Computed values

When bis(N,N'-diisopropylacetamidinato)manganese adsorbed on bare Cu(111) (1.48 nm² cell) is calculated with transition-state theory on rev-vdW-DF2//r2SCAN+rVV10 (remark: this method missed its lab check on desorption; crowded by its periodic images; the adsorbed molecule has a nearly broken bond), the E<sub>a</sub>(molecular desorption, 250 °C) in the Arrhenius rate law is 1.80 eV, the log10(k<sub>des</sub>/s⁻¹) for molecular desorption at 150 °C is 1.0, the log10(k<sub>des</sub>/s⁻¹) for molecular desorption at 250 °C is 5.2, the log10(k<sub>des</sub>/s⁻¹) for molecular desorption at 350 °C is 7.9 and the log10(k<sub>des</sub>/s⁻¹) for molecular desorption at 450 °C is 9.9.
When bis(cyclopentadienyl)nickel adsorbed on a full inhibitor layer of (dimethylamino)trimethylsilane (bound by SiMe3(NMe2) → SiC5H14N* + ½ H2; 1.9 per nm²) on clean ruthenium (0001) surface (supercell area of 1.57 nm²) is calculated with transition-state theory on r2SCAN+rVV10 (remark: not checked against measurements; with estimated vibrations), the E<sub>a</sub>(molecular desorption, 250 °C) in the Arrhenius rate law is 0.40 eV, the log10 of the prefactor of molecular desorption in s⁻¹ at 250 °C is 16.7, the log10(k<sub>des</sub>/s⁻¹) for molecular desorption at 150 °C is 11.8 and the log10(k<sub>des</sub>/s⁻¹) for molecular desorption at 250 °C is 12.8.